The (111) face of Mn (Pm-3n) (6.6 Å thick) was studied in PBEsol (remark: doubtful), where its mean nearest-neighbour (NN) spacing equals 2.289 Å, its separation of the film's two opposite outermost atomic planes equals 6.331 Å and its minimum distance between any two atoms equals 2.231 Å.
Within r2SCAN, the (100) face of F1 La1 P1 Rh1 (P4/nmm) (5.8 Å thick) is found to have a mean nearest-neighbour (NN) spacing of 2.371 Å, a separation of the film's two opposite outermost atomic planes of 4.884 Å and a minimum distance between any two atoms of 2.244 Å.
Within r2SCAN, the (100) face of Al2 Ba1 Pt2 (I4/mmm) (8.5 Å thick) is found to have a mean nearest-neighbour (NN) spacing of 2.649 Å, a separation of the film's two opposite outermost atomic planes of 6.492 Å and a minimum distance between any two atoms of 2.453 Å.
A thin film exposing the (11-20) face of Al1 Ca1 Cu2 (thickness of about 10 Å, with substitution of the outermost Al by Ga) was studied in PBEsol, where its mean nearest-neighbour (NN) spacing equals 2.549 Å, its distance between the outermost atomic planes equals 8.344 Å and its substituent–host NN distance in the slab equals 2.452 Å.
The (110) face of Ag1 Cu1 Hf1 In1 (F-43m) (13.8 Å thick) was studied in r2SCAN, where its mean nearest-neighbour (NN) spacing equals 2.736 Å.
A thin film exposing the (110) face of Ir8 Ru1 (film thickness ~12 Å, {100}-oriented with respect to the parent cubic axes, Co in place of the outermost Ir) was studied in PBEsol, where its mean nearest-neighbour (NN) spacing equals 2.547 Å, its distance between the outermost atomic planes equals 8.950 Å and its substituent–host NN distance in the slab equals 2.472 Å.
The (110) face of L21 TiCo2Si (4.0 Å thick) was studied in r2SCAN, where its mean nearest-neighbour (NN) spacing equals 2.355 Å, its separation of the film's two opposite outermost atomic planes equals 2.255 Å and its minimum distance between any two atoms equals 2.352 Å.
The (11-20) face of Ba1 Ga1 Ir1 Sr1 (R3m) (6.5 Å thick) was studied in r2SCAN, where its mean nearest-neighbour (NN) spacing equals 2.758 Å, its separation of the film's two opposite outermost atomic planes equals 5.224 Å and its minimum distance between any two atoms equals 2.411 Å.